Calculated properties

compound  symmetry  method  mean distance from Ag to its 9 nearest neighbours [Å]
KAg₃Se₂  #12  DFT (PBE)  2.956